Simulation summary

Calculations on an O atom (bonded to 2 In and 2 Ga; 3.56 Å from the defect) at an O vacancy (charge +2; the missing O was bonded to 1 In, 1 Ga and 1 Zn; nearest metals In at 2.1 Å, Zn at 2.2 Å, Ga at 2.4 Å, Zn at 2.9 Å and Zn at 3.0 Å) in non-crystalline InGaZnO4 with r²SCAN (remark: not checked against measurements; a learned potential made the glass; without the cell's charged background, about 0.2 eV higher per unit of positive charge; with the core hole its sign may differ) yield an initial-state O 1s binding-energy shift (relative to its element's mean in the defect-free film) of -0.13 eV and an initial-state O 1s binding-energy shift (relative to the same atom without the defect) of -0.47 eV.